The (10-10) surface of Ti2GaC MAX phase (space group P63/mmc) (ending in Ti2Ga over 2 C) was studied in DFT (r2SCAN), where its tensile surface stress averaged over directions equals 2.3 N/m.